LaPdCuSn2 (Cmme), Pt substituting for Pd (Pt_Pd), 1 in every 6 substituted; HSE; density of states N(E) averaged over approximately E_F ± 0.4 eV 0.347 states/eV per atom
LiInSi2O6 (C2/c), (001) surface, 7.6 Å film; r²SCAN; E_vac − E_CBM 4.03 eV
Mg2ZnO3 (Cmmm); GW (G₀W₀@PBE); calculated bandgap energy 4.27 eV
Sc2Fe3Ir (P6_3/mmc), Cr substituting for Fe (Cr_Fe), 1 in every 18 substituted; r²SCAN (remark: doubtful); cell parameter a 4.976 Å; lattice constant c 8.429 Å; average of the 12 shortest interatomic distances from the doping site 2.764 Å; ΔV_atom/V_atom 0.820 %